First-principles data

Task: estimate the DFT-r2SCAN result for BeAu2SnS4 (I-4).
Answer: hole effective mass (harmonic mean over directions) 0.246 m_e

Q: What does AM05+U give for CdBe3S2Te2 (Pm, No. 6)?
A: The hole effective mass (harmonic mean over directions) is 0.320 m_e.

Task: estimate the DFT-r2SCAN result for LiZn2InO4 (I-42m).
Answer: hole effective mass (harmonic mean over directions) 0.727 m_e

Task: estimate the DFT-PBEsol result for Li2GeSeTe (P21/m, No. 11).
Answer: hole effective mass (harmonic mean over directions) 0.534 m_e, Hill-averaged shear modulus G_H 13.34 GPa, modulus of elasticity (Hill average) 33.99 GPa, Hill-averaged Poisson ratio 0.274 and polycrystalline P-wave velocity 3.138 km/s

Task: estimate the DFT (LDA) result for CaZnSSe (Pmm2).
Answer: hole effective mass (harmonic mean over directions) 1.246 m_e

Task: estimate the DFT-PBEsol result for YAlPAs (P3m1).
Answer: hole effective mass (harmonic mean over directions) 1.398 m_e

Task: estimate the DFT-PBEsol result for Cu2HgBrCl2I (P1, No. 1).
Answer: hole effective mass (harmonic mean over directions) 0.672 m_e, Hill-averaged shear modulus G_H 7.81 GPa, modulus of elasticity (Hill average) 20.79 GPa, highest Gamma-point phonon wavenumber of the calculated cell 245.4 cm^-1, mixing enthalpy with respect to P1 Cu2HgBr3I and P1 Cu2HgCl3I -0.190 meV atom⁻¹ and Hill-averaged Poisson ratio 0.330

Task: estimate the DFT-r2SCAN result for KICl2 (P63/mmc, No. 194).
Answer: hole effective mass (harmonic mean over directions) 1.927 m_e

Q: What does DFT-r2SCAN give for ordered Cs1.5Li0.5Mo0.5W0.5O4 (P3m1, No. 156) (remark: doubtful)?
A: The hole effective mass (harmonic mean over directions) is 7.907 m_e.

Q: What does DFT-PBEsol give for BeCd2S2Se (Imm2, No. 44)?
A: The hole effective mass (harmonic mean over directions) is 0.321 m_e, the Hill-averaged shear modulus G_H is 24.01 GPa, the modulus of elasticity (Hill average) is 64.26 GPa, the Hill-averaged Poisson ratio is 0.339 and the polycrystalline P-wave velocity is 4.530 km/s.

Task: estimate the DFT-r2SCAN result for ordered In0.75Ga0.25Te0.25Se0.75 (Pm, No. 6).
Answer: hole effective mass (harmonic mean over directions) 0.735 m_e and highest Gamma-point phonon wavenumber of the calculated cell 245.6 cm^-1

Task: estimate the DFT-PBEsol result for CdSc2S4 (P-42m).
Answer: hole effective mass (harmonic mean over directions) 1.494 m_e, Hill-averaged shear modulus G_H 10.02 GPa, modulus of elasticity (Hill average) 26.91 GPa, C11 37.97 GPa and C12 27.62 GPa

Q: What does DFT-r2SCAN give for Ba2ZnNAs (P21/m, No. 11)?
A: The hole effective mass (harmonic mean over directions) is 0.315 m_e.

Q: What does MGGAC give for Be2CdZnTe4 (P3m1)?
A: The hole effective mass (harmonic mean over directions) is 0.446 m_e.

Q: What does DFT-HSE06 give for HgIn2SnI4 (C2/m, No. 12) (remark: doubtful)?
A: The hole effective mass (harmonic mean over directions) is 0.388 m_e.

Task: estimate the DFT (LDA) result for ordered Cs0.5Rb0.5BrF (I4mm, No. 107).
Answer: hole effective mass (harmonic mean over directions) 2.060 m_e

Q: What does vdW-DF3-opt1 give for Ag3VS3Se (R3m, No. 160)?
A: The hole effective mass (harmonic mean over directions) is 0.666 m_e.

Task: estimate the DFT-r2SCAN result for Cd5MgS4Te2 (P3m1, No. 156).
Answer: hole effective mass (harmonic mean over directions) 0.312 m_e

Task: estimate the DFT-PBEsol result for ScGa5N6 (Cm, No. 8).
Answer: hole effective mass (harmonic mean over directions) 0.576 m_e, Hill-averaged shear modulus G_H 81.04 GPa, modulus of elasticity (Hill average) 211.0 GPa, highest Gamma-point phonon wavenumber of the calculated cell 660.7 cm^-1, mixing enthalpy with respect to F-43m GaN and F-43m ScN 37.17 meV atom⁻¹ and Hill-averaged Poisson ratio 0.302

Q: What does DFT-r2SCAN give for NaLiCdSnS3Se (P1, No. 1) (remark: doubtful)?
A: The hole effective mass (harmonic mean over directions) is 1.876 m_e.

Task: estimate the DFT-PBEsol result for Zn4SSeTe2 (I-42m).
Answer: hole effective mass (harmonic mean over directions) 0.211 m_e, Hill-averaged shear modulus G_H 26.98 GPa, modulus of elasticity (Hill average) 70.24 GPa, C11 82.74 GPa and C12 47.89 GPa

Q: What does DFT-r2SCAN give for ordered LiMg0.5Zn0.5Sb (P-4m2, No. 115)?
A: The hole effective mass (harmonic mean over directions) is 0.203 m_e.

Task: estimate the DFT-PBEsol result for ordered Cd0.5Zn0.5Se0.25S0.75 (C2, No. 5).
Answer: hole effective mass (harmonic mean over directions) 0.292 m_e, Hill-averaged shear modulus G_H 23.79 GPa, modulus of elasticity (Hill average) 63.75 GPa, Hill-averaged Poisson ratio 0.340 and polycrystalline P-wave velocity 4.482 km/s

Task: estimate the DFT-PBEsol result for ZrPt2O6 (P-31m) (remark: doubtful: two programs disagree under PBEsol).
Answer: hole effective mass (harmonic mean over directions) 2.107 m_e